DFT results

Compound	Case	Functional	Remark	Energy relative to AbC AccA stacking [meV per unit cell]	Distance from the top atomic plane of the lower layer to the bottom atomic plane of the upper layer [Å]	Electrostatic potential difference (vacuum above minus vacuum below) [mV]
antiparallel bilayer of GaSe-type AlS on PtS2 midway between AbC AccA and AbC BaaB stacking	sites labeled bottom to top, uppercase for anions and lowercase for cations, strained to the same lattice parameter	optB86b-vdW	not checked against measurements	18.15	3.156	175.0